rev-vdW-DF2 run on Si(100)-(2×1):H,NH₂ (one of each per dimer, NH₂ at the same end of every dimer in a row), band of the bend of NH bonded to two Si (mixed with the wag of NH2 bonded to Si; the lower in wavenumber of 2 such; one mode per cell) at the reacting site after the step N-H* + SiMe3(NMe2) → N-SiMe3* + HNMe2, cell covering 1.2 square nanometres (remark: the product may have lower forms) finished: harmonic frequency = 544 1/cm